{"formula": "rubidium platinum carbide Rb2PtC2", "sg": "P-3m1", "xc": "r²SCAN", "1D u_rms(Rb) at 0 K [angstrom]": 0.057, "1D u_rms(Pt) at 0 K [angstrom]": 0.038, "1D u_rms(C) at 0 K [angstrom]": 0.064}
{"formula": "barium copper tin sulfide BaCu2SnS4", "sg": "P3_121", "case": "T/K = 300", "xc": "r²SCAN", "50% thermal conductivity accumulation frequency [cm-1]": 31, "90% thermal conductivity accumulation frequency [cm-1]": 56}
{"formula": "CaCu5-type YNi5", "xc": "r²SCAN", "mean linear CTE at 300 K [ppm/K]": 10.7, "average linear thermal expansion coefficient between 300 and 1000 K [ppm/K]": 11.4, "direction-averaged linear thermal expansivity at 300 K from a full quasi-harmonic calculation [ppm/K]": 11.3, "thermal expansivity due to electrons [ppm/K]": 0.2, "Gruneisen constant at 300 K": 1.72, "(∂P/∂T)_V at 300 K [MPa/K]": 5.1}
{"formula": "Ca2MnTiO6", "sg": "P21/c", "xc": "r2SCAN+U", "rms displacement u_rms of Ca along [100] at T = 298 K [angstrom]": 0.078, "b-axis RMS displacement of Ca at 298 K [angstrom]": 0.081, "298 K rms displacement ⟨u_c²⟩^(1/2) of calcium atoms [angstrom]": 0.078, "rms displacement u_rms of Mn along [100] at T = 298 K [angstrom]": 0.051, "b-axis RMS displacement of Mn at 298 K [angstrom]": 0.051, "298 K rms displacement ⟨u_c²⟩^(1/2) of manganese atoms [angstrom]": 0.050}
{"formula": "In2TeSe2", "sg": "I4_1md", "case": "T/K = 300", "xc": "r2SCAN+rVV10", "lattice component of thermal conductivity (κl) [W/(m·K)]": 1.3, "isotopically pure κph [W/(m·K)]": 1.3, "κ_lat (grain size 100 nm) [W/(m·K)]": 0.79, "lattice thermal diffusivity [mm²/s]": 1.1, "volumetric heat capacity at constant volume [MJ/(m³ K)]": 1.18, "anharmonic phonon linewidth as a percentage of phonon frequency (weighted by heat capacity)": 2.0}
{"formula": "nickel manganese sulfide NiMnS4", "sg": "C2/m", "case": "T/K = 600", "xc": "r2SCAN+rVV10", "median vg (heat carriers, highest-κ direction) [km s⁻¹]": 2.9, "κ-weighted median phonon lifetime for transport along the most conductive direction [ps]": 9.1}
{"formula": "lanthanum nickel carbide La2Ni5C3", "sg": "P4/mbm", "xc": "r2SCAN+SOC", "remark": "The undoped crystal's own electrons and holes change the coefficient by 10 μV/K or more up to 10²¹ per cm³ at 300 K, up to 10²¹ at 600 K and up to 10²¹ at 900 K, and the second set's often at heavier doping and lower temperature too. Those values hang on the overlap, and on giving electrons and holes the same relaxation time. r2SCAN can close a real gap", "ni(300 K) [cm⁻³]": 3.6e+20, "ni(600 K) [cm⁻³]": 6.6e+20, "ni(900 K) [cm⁻³]": 1e+21}
{"formula": "Cu2ZnSnTe3Se", "sg": "Cm", "case": "valence-band holes", "xc": "HSE06+SOC", "thermoelectric power (TEP) at 600 K with doping of 1e+18 per cubic centimetre [μV K⁻¹]": 86, "thermoelectric power (TEP) at 600 K with doping of 1e+19 per cubic centimetre [μV K⁻¹]": 302, "thermoelectric power (TEP) at 600 K with doping of 1e+20 per cubic centimetre [μV K⁻¹]": 158, "thermoelectric power (TEP) at 600 K with doping of 1e+21 per cubic centimetre [μV K⁻¹]": 66}
{"formula": "Mg2Si2As3P", "sg": "C2", "case": "holes", "xc": "r2SCAN+SOC", "(PF/τ)_max (300 K, abs(S) ≥ 100 μV/K) [×10¹⁰ W/(m K² s)]": 17}
{"formula": "barium chromium arsenide BaCr2As2", "sg": "I4/mmm", "xc": "r²SCAN", "average volume per atom [Å³/atom]": 23}
{"formula": "Ca3Si2P4", "sg": "P21/c", "case": "at 600 K", "xc": "r²SCAN", "50% thermal conductivity accumulation frequency [cm-1]": 64, "90% thermal conductivity accumulation frequency [cm-1]": 147}
{"formula": "NiAs-type NiTe", "sg": "P63/mmc", "xc": "r²SCAN", "1D u_rms(Ni) at 0 K [angstrom]": 0.049, "1D u_rms(Te) at 0 K [angstrom]": 0.036}
{"formula": "YInGeS4", "sg": "P21", "xc": "r2SCAN and r2SCAN+rVV10", "highest polar LO phonon frequency [cm-1]": 425}
{"formula": "Ga7BN8", "sg": "Cm", "xc": "r²SCAN", "gallium phonon band centre [cm-1]": 248, "boron phonon band centre [cm-1]": 591, "nitrogen phonon band centre [cm-1]": 611}
{"formula": "orthorhombic CsAgCl2", "case": "valence-band holes", "xc": "r2SCAN+SOC", "thermoelectric power (TEP) at 900 K with doping of 1e+18 per cubic centimetre [μV K⁻¹]": 771, "thermoelectric power (TEP) at 900 K with doping of 1e+19 per cubic centimetre [μV K⁻¹]": 573, "thermoelectric power (TEP) at 900 K with doping of 1e+20 per cubic centimetre [μV K⁻¹]": 374, "thermoelectric power (TEP) at 900 K with doping of 1e+21 per cubic centimetre [μV K⁻¹]": 176}
{"formula": "AuInS2", "sg": "R-3m", "xc": "r²SCAN", "ΔHf [eV per atom]": -0.5}
{"formula": "Y3Mg3Pt2Cu", "sg": "P-62m", "xc": "PBEsol+SOC", "SC gap [meV]": 0.048, "London penetration length [nm]": 70, "superconducting coherence length [nm]": 1100, "electronic heat capacity coefficient renormalised by electron-phonon coupling [mJ/(K² mol of formula units)]": 23, "density of states at the Fermi level for both spins [per eV per atom]": 0.76, "ωp [eV]": 3.4}
{"formula": "cubic BaCl2", "sg": "Fm-3m", "xc": "HSE06", "electronic dielectric constant": 2.76, "refractive index n": 1.66, "n_max − n_min": 0.000, "sub-bandgap reflectance": 0.062, "electronic polarizability [Å³ per formula unit]": 8.54, "experiment": "BaCl2 (monoclinic): refractive index = 1.7361 (single value)"}
{"formula": "BaCd2Ge2", "sg": "I4/mmm", "xc": "r²SCAN", "mean onsite force constant of the barium atoms [N/m]": 55, "mean onsite force constant of the cadmium atoms [N/m]": 60, "mean onsite force constant of the germanium atoms [N/m]": 85}
{"formula": "cerium vanadium oxide CeVO3", "sg": "P2_1/c", "xc": "r2SCAN+U", "1D u_rms(Ce) at 0 K [angstrom]": 0.033, "1D u_rms(V) at 0 K [angstrom]": 0.036, "1D u_rms(O) at 0 K [angstrom]": 0.056}
{"formula": "BaC2S2O6F6", "sg": "C2/c", "xc": "r2SCAN and r2SCAN+rVV10", "εs": 4}
{"formula": "Y2SiO4Se", "sg": "Pbcm", "case": "conduction electrons", "xc": "r2SCAN+SOC", "thermoelectric power (TEP) at 300 K with doping of 1e+18 per cubic centimetre [μV K⁻¹]": -606, "thermoelectric power (TEP) at 300 K with doping of 1e+19 per cubic centimetre [μV K⁻¹]": -408, "thermoelectric power (TEP) at 300 K with doping of 1e+20 per cubic centimetre [μV K⁻¹]": -218, "thermoelectric power (TEP) at 300 K with doping of 1e+21 per cubic centimetre [μV K⁻¹]": -79}
{"formula": "calcium indium fluoride CaInF5", "sg": "C2/c", "case": "conduction electrons", "xc": "HSE06+SOC", "thermoelectric power (TEP) at 600 K with doping of 1e+18 per cubic centimetre [μV K⁻¹]": -525, "thermoelectric power (TEP) at 600 K with doping of 1e+19 per cubic centimetre [μV K⁻¹]": -328, "thermoelectric power (TEP) at 600 K with doping of 1e+20 per cubic centimetre [μV K⁻¹]": -147}
{"formula": "rubidium lanthanum tungsten oxide RbLaW2O8", "sg": "C2/m", "case": "T/K = 600", "xc": "r²SCAN", "lattice thermal conductivity along the a axis [W/(m·K)]": 1.4, "κph ∥ b [W/(m·K)]": 1.4, "LTC along the c-axis [W/(m·K)]": 1.4}